Compound & Symmetry & System & Method & Remark & Result \\
\hline
rutile titanium dioxide & P4$_2$/mnm & Al$_\text{Ti}$-F$_\text{O}$ complex, charge -1, spin 1/2, about C1 symmetry, nucleus: O with 3 Ti at 1.88 to 2.04 Å, 2.04 Å from the atom with the most spin, mean of 2 alike & hybrid DFT (HSE06) & - & isotropic hyperfine parameter a for ¹⁷O 5.20 MHz; anisotropic ¹⁷O hyperfine coupling constant b (A∥ = a + 2b) -2.32 MHz; ¹⁷O quadrupole coupling constant 1.34 MHz; quadrupolar asymmetry parameter η$_Q$ 0.88; atomic spin population (Voronoi partitioning) 0.015 electrons; s-projected spin magnetization within the atom's PAW sphere -0.001 electrons \\
m-hafnium oxide & - & Nb$_\text{Hf}$, charge 0, spin 1/2, about C1 symmetry, nucleus: O with 1 Nb at 2.00 Å and 2 Hf at 2.07 to 2.13 Å, 2.0 Å from the atom with the most spin & r2SCAN on HSE06 geometries & in a test radical the isotropic part was over 25% off the all-electron value & isotropic hyperfine parameter a for ¹⁷O 0.82 MHz; anisotropic ¹⁷O hyperfine coupling constant b (A∥ = a + 2b) -3.46 MHz \\